| Compound | Space group | System | Method | Remark | Result |
|---|---|---|---|---|---|
| Mo4WTi5Ta2 | I4/mmm, No. 139 | - | GGA-PBEsol | - | bulk elastic modulus 191 GPa |
| Ba3Mg2Zn | P4/mmm | neutral Zn interstitial, 24-atom cell, from the pure elements | r2SCAN meta-GGA | doubtful | energy of formation 0.31 eV |
| (001)-oriented MgCa4 surface | P-42_1c, No. 114 | 7.7 Å slab | HSE06 hybrid DFT | doubtful: the k-mesh, or the interpolation on it, may be too coarse | electron work function 2.71 eV |
| Fe2Si | P-3m1, No. 164 | - | GGA-PBEsol | - | DOS near EF (about ±0.4 eV) 0.671 states/eV per atom; degree of spin polarisation around EF 22.54 %; maximum atom-resolved spin moment 2.551 μ_B |
| Ga3CuHf3 | C2/m, No. 12 | tantalum-for-hafnium substitution (Ta_{Hf}) (9-fold site), site fraction 1/18 | BEEF-vdW | doubtful: it includes the strain energy of another functional's geometry | substitution energy 0.86 eV |
| RhClI2 | C2/m, No. 12 | atomically thin sheet, 2-layer stack | r2SCAN+D3(BJ) | doubtful | hole eff. mass (directional harmonic avg.) 3.632 m_e |
| (010)-oriented Ga5P2AsSb2 surface | Imm2, No. 44 | 8.1 Å slab | HSE06 hybrid DFT | - | conduction band minimum below the vacuum level 3.85 eV |
| (010)-oriented AgLaCaTe3 surface | P2_1/m, No. 11 | 4.3 Å slab | GGA-PBEsol | - | VBM depth below vacuum 5.49 eV |
| ScY4Se7 | Cm, No. 8 | neutral selenium monovacancy (V_{Se}) (site 4 of 7), 36-atom simulation cell, with respect to the elemental phases | r2SCAN meta-GGA | - | energy of formation 4.55 eV |
| AlV2C MAX phase | - | lead-for-vanadium substitution (Pb_{V}), Pb doping level: 6.25% | r2SCAN meta-GGA | - | DOS near EF (about ±0.4 eV) 0.548 states/eV per atom |
| Sn2Mn2Cu | Pmma, No. 51 | aluminum-for-tin substitution (Al_{Sn}) (6-fold site), Al doping level: 12.5% | AM05 | - | DOS near EF (about ±0.4 eV) 0.702 states/eV per atom; degree of spin polarisation around EF -23.53 %; net spin magnetic moment per cell 20.66 μ_B; maximum atom-resolved spin moment 2.908 μ_B |
| (0001)-oriented PuCl3 surface | P6_3/m, No. 176 | 8.3 Å slab | LDA+U | doubtful | DOS near EF (about ±0.2 eV) 0.664 states/eV per atom; degree of spin polarisation around EF 100 % |
| Bi2ScZrCd2 | P-4m2, No. 115 | - | r2SCAN meta-GGA | - | V/N 25.8 A^3/atom |
| (001)-oriented HfCdF6 surface | Fm-3m, No. 225 | 12.6 Å slab | HISS+SOC | - | conduction band minimum below the vacuum level 3.50 eV |
| SnAg2Sb | P2_1/m, No. 11 | neutral silver monovacancy (V_{Ag}) (site 2 of 2), 32-atom simulation cell, with respect to the elemental phases | PET-MAD-S 1.6 (machine-learned potential) | - | energy of formation 0.21 eV |
| Mg3Y4Ga | P4/mmm | Ag substituting for Mg (next to 6 Mg and 8 Y), 1 in 12 | r2SCAN meta-GGA | - | DOS near EF (about ±0.4 eV) 0.817 states/eV per atom |
| Hf2ZrTiPt4S16 | C2/m | - | r2SCAN+D3(BJ) | - | hole eff. mass (directional harmonic avg.) 0.643 m_e |
| (110)-oriented CoY3Te surface | P2_1/m, No. 11 | 10.4 Å slab | PET-OMat-S (machine-learned potential) | - | specific surface energy 0.97 J/m2 |
| NbSn2S4Se2 | C2/m | sheet, 1 layer | rVV10 | - | ΔEf -0.48 eV per atom |
| AlKRbF5 | Pmmm, No. 47 | - | GW (G0W0 from PBE) | - | calculated largest Eg near the Fermi energy 10.14 eV; calculated occupied-unoccupied gap 10.14 eV |
| Co4CuGa5 | P4/mmm | - | GGA-PBEsol | - | shear sound speed (polycrystalline) 2.722 km/s; θD^el 399.5 K |
| (110)-oriented Co2La6N surface | C2/m, No. 12 | 11.2 Å slab | r2SCAN meta-GGA | - | DOS near EF (about ±0.2 eV) 0.951 states/eV per atom |
| Ag2In2Sn | P4/mbm | (101) surface, 7.6 Å film | GGA-PBEsol | - | specific surface energy 0.54 J/m2 |
| CrAg2O2 | P-3m1, No. 164 | neutral oxygen monovacancy (V_{O}), 35 atoms per supercell | HISS | - | net spin magnetic moment per cell 21.78 μ_B; maximum atom-resolved spin moment 2.631 μ_B |